First-principles data

a-Al3O3N, one Kr atom, static, min.-energy site, 1 cell, d(center–nearest atom) = 2.1 Å in pristine glass, min. contact d(Kr···Al) = 2.51 Å | r2SCAN+rVV10 (remark: a learned potential made the glass; bonds of the glass change) | krypton partial charge from Bader analysis: -0.06 e | max. glass-atom displacement: 0.57 Å | host strain energy: 1.00 eV